DFT results

formula; space group; method; formation energy per atom [eV per atom]
TiCuZn2; #216; r2SCAN meta-GGA; -0.2
SrPd2In2; #12; r2SCAN meta-GGA; -0.7
CaMg2Zn3; P63/mmc; r2SCAN meta-GGA; -0.1
YbHfO3; #62; r2SCAN meta-GGA; -3.6
TlGd(PO4)2; #119; r2SCAN meta-GGA; -2.5
RbLiPaSe3; #63; r2SCAN+rVV10; -1.6
WFe2P12; Pbcn; r2SCAN meta-GGA; -0.3
C14H12N2O10Pd; P-1; r2SCAN+rVV10; -0.6